crystal  symmetry  case  theory  remark  result  measured
ordered In0.75Al0.25N  Pm  neutral vacant N site (site 3 of 4), 32-atom cell  PBE  doubtful: the result may have an error that comes from the set-up or the analysis  average outward relaxation of the first-neighbor shell around the defect 0.340 Å  -
ordered Na0.75Li0.25Cl  P-43m  -  r2SCAN+D3(BJ)  -  volume 26.4 A^3/atom  -
ordered Si0.5Ge0.25Sn0.25  P3m1  (11-20) slab, 8.2 Å film, hydrogen-capped  r2SCAN  -  surface formation energy with respect to the bulk and H2 molecules 0.187 J/m^2  -
NaLaAg2Zn2 intermetallic  Cm  (010) slab, 9.3 Å film  PBEsol  -  work function Φ 3.48 eV  -
2H-stannic sulfide  -  two-dimensional crystal, 1 layer  PBE+D3(BJ)  -  computed energy gap 1.57 eV  SnS2 (P-3m1): band gap = 2.27 eV (monolayer)
W3ReS6Se2  P3m1  -  SevenNet-0 (machine-learned potential)  doubtful: it includes the strain energy of another functional's geometry  mixing energy relative to W2S3Se and Re2S3Se in the P3m1 structure 6.775 meV/atom  -
VTa2CN2  Amm2  (010) slab, 13.4 Å film  LDA  -  surface energy per unit area 3.93 J/m^2  -
M-YTaO4  C2/c  Ti substituting for Y, 12.5% Ti  PBE  -  total magnetic moment per cell 0.999 μB; maximum atom-resolved spin moment 0.870 μB  -